First-principles data

Formula; Symmetry; System; Functional; Remark; Result
CrB; Cmcm; +3.6% shear strain between [100] and [010]; SevenNet-l3i5 (machine-learned potential); without LO-TO splitting; highest zone-center phonon 795 cm⁻¹
intermetallic Pt2Pd2Cd; Immm; -; HSE06; -; volume 16 Å³ per atom
Ga2PbBr6 (gallium lead bromide); R3; -1.5% biaxial strain in the (0001) plane; r²SCANh; -; calculated smallest direct gap 3.558 eV
As3Mg2PPb2; C2; -; r²SCAN; -; formation energy -0.3 eV per atom